First-principles data

Compound	Space group	Theory	Remark	Result
Rb3Ca2RhO6	C2/m	r2SCAN meta-GGA	-	J_s 0.12 T
monoclinic LaY₅As₆	C2/m	r2SCAN+rVV10	metallic, and in good metals electrons carry most of the heat	B/G ratio 1.48; speed of longitudinal sound waves 5.22 km/s; v_t 3.12 km/s; mean sound speed 3.45 km/s; Debye temperature (Θ_D) 350 K; κ_min 0.74 W/(m K)
rhombohedral K₂Al(IO₃)₆	R-3	r2SCAN meta-GGA	-	mean K Bader volume 19.5 Å³; mean Al Bader volume 3.2 Å³; mean I Bader volume 15.7 Å³; mean O Bader volume 15.0 Å³
Mn2PdS4	Fd-3m	r2SCAN meta-GGA	-	magnetization M 0.87 μB per atom
trigonal LiAgSiF₆	P-31c	r2SCAN meta-GGA	-	mean net atomic charge of Li from Bader analysis 0.92 e; mean net atomic charge of Ag from Bader analysis 0.86 e; mean net atomic charge of Si from Bader analysis 3.41 e; mean net atomic charge of F from Bader analysis -0.86 e
Na2PuHf2Se6	C2/m	r2SCAN+rVV10	-	magnetization M 0.00 μB per atom
Tl2YInCl6	R3	r2SCAN+rVV10 shifted to the HSE06 gap	-	ordinary refractive index at 589 nm 2.05; c-axis refractive index at 589 nm 2.06
KLiMgO2	C2/m	r2SCAN meta-GGA	-	absolute value of the nuclear quadrupole coupling constant of lithium 0.136 MHz; highest Li NQR frequency 0.070 MHz; principal EFG component V_zz at the Mg site 1.94 ×10²¹ V/m²; EFG asymmetry (Mg) 0.34; absolute value of the nuclear quadrupole coupling constant of magnesium 9.33 MHz; highest Mg NQR frequency 2.74 MHz